Simulation summary

The reaction Al* + F* + C2H6(g) → Al(C2H5)* + HF(g) at a top Al atom (originally bonded to 3 O and 3 F) on fluorinated α-Al2O3(0001) with 15.3 F/nm² (1.37 nm² cell) was studied in r²SCAN+rVV10 (remark: not checked against measurements), where its reaction energy for uptake of the ligand equals 3.27 eV.
Within rev-vdW-DF2//r²SCAN+rVV10, the reaction Al(PMe3)* + PMe3(g) → Al(PMe3)2* at a top Al atom (originally bonded to 5 F) on amorphous AlF3 (1.39 nm² cell) (remark: not checked against measurements; a state may be metastable; one site of one small amorphous model) is found to have a reaction energy for uptake of the ligand of -0.95 eV.
Within RPBE//r²SCAN+rVV10, the reaction Zr(acac)2* + F* + Hacac(g) → Zr(acac)3* + HF(g) at a top Zr atom (originally bonded to 6 F) on (-111)-oriented β-ZrF4 surface (1.80 nm² cell) (remark: not checked against measurements) is found to have a reaction energy for uptake of the ligand of 1.04 eV.
The reaction Hf(acnac)* + F* + Hacnac(g) → Hf(acnac)2* + HF(g) (acnac = 4-iminopent-2-en-2-olate) at a top Hf atom (originally bonded to 6 F) on HfF4(100) facet (1.52 nm² cell) was studied in RPBE//r²SCAN+rVV10 (remark: not checked against measurements; a state may be metastable), where its reaction energy for uptake of the ligand equals 1.78 eV.
The reaction Hf* + F* + HNMe2(g) → Hf(NMe2)* + HF(g) at a top Hf atom (originally bonded to already come out onto the surface, 6.3 Å from its site, and has 6 F) on fluorinated monoclinic HfO2(-111) surface at a F coverage of 18.3 nm⁻² (in a rebuilt form of the surface, 1.31 nm² cell) was studied in RPBE//r²SCAN+rVV10 (remark: not checked against measurements; the surface has many rebuilt forms, and lower ones may exist; the surface is metastable, as it has a lower form), where its reaction energy for uptake of the ligand equals 1.23 eV.
Within rev-vdW-DF2//r²SCAN+rVV10, the reaction Ga* + F* + H2O(g) → Ga(OH)* + HF(g) at a top Ga atom (originally bonded to 3 F and 2 O) on (010) surface of fluorinated β-Ga2O3, 11.6 F atoms/nm² (1.37 nm² cell) (remark: not checked against measurements; the surface is metastable, as it has a lower form) is found to have a reaction energy for uptake of the ligand of -0.12 eV.
The reaction HfCl3* + F* + HCl(g) → HfCl4* + HF(g) at the added Hf atom (originally bonded to 6 F) on HfF4(100) slab with one more HfF4 unit (1.52 nm² cell) was studied in ωB97M-V//r²SCAN+rVV10 (remark: not checked against measurements; a state may be metastable), where its reaction energy for uptake of the ligand equals 0.36 eV.